{"compound": "Ti2GaLiO6", "space_group": "Cm, #8", "method": "r2SCAN", "volumetric mass density [g/cc]": 4.14, "formation energy ΔE_cp relative to the most competing phases [meV per atom]": 71, "cohesive energy per atom [eV per atom]": 5.90}
{"compound": "CsW2(NO2)F14", "space_group": "P-1", "method": "r2SCAN+rVV10", "cell volume per atom [Å^3/atom]": 14}